According to HSE06-D3(BJ) on r2SCAN+rVV10 geometries, an antiparallel bilayer of CdI2-type PbCl2 on InSe in AbbA BaC stacking (sites lettered from the bottom, anions in capitals, strained to a common lattice) (remark: not checked against measurements) has a dipole potential step (upper vacuum relative to lower vacuum) of 43.3 mV. According to r2SCAN+rVV10, SiH2(NHtBu)2 adsorbed on TiN(111), with a full layer of O in the places of the next N (coverage 0.68 per nm², intact) (remark: an idealized termination; at best metastable, as a reacted form is lower in r2SCAN+rVV10; a bond of the surface opens) has a sum of the net atomic Bader charges over the adsorbate of 0.21 e and an adsorbate-induced work-function shift, Δφ of -1.80 eV. According to HSE06 ΔSCF, a Si atom (bonded to 4 O at 1.58 to 1.78 Å; 2.9 Å from the defect's centre; 0.5 Å into the amorphous SiO2 from the interface) at an O vacancy (charge +2; 1.7 Å into the amorphous SiO2 from the interface) in a stack of amorphous SiO2 with an amorphous Al2O3 overlayer (remark: atoms' shifts narrowly missed their lab check; one small model of the interface; atoms move off their sites; not converged with the cell's size; the frozen core made Si's shifts 12% too large in test molecules) has a Si 2p chemical shift relative to the same atom in the absence of the defect of 1.94 eV. At the DFT-r2SCAN level, a Ga atom (bonded to 4 O; to 5 O without the defect; 2.60 Å from the defect) at an O vacancy holding one H (charge -1; as H on metal; the missing O was bonded to 1 In, 2 Ga and 1 Zn; nearest metals Zn at 1.6 Å, In at 2.0 Å, Ga at 2.3 Å, In at 3.2 Å and Ga at 3.4 Å) in reduced-density amorphous InGaZnO4 (ρ = 5.24 g cm⁻³) (remark: such values missed their lab check; a learned potential made the glass; it may ionize in a larger cell; metals trap two of the electrons, and in HSE06 such forms are almost never as stable as charge +1; the sign means little, as η is near 1) shows a ⁷¹Ga quadrupole coupling constant (C_Q) of -20.7 MHz and an asymmetry parameter of the nuclear quadrupole interaction of 0.90.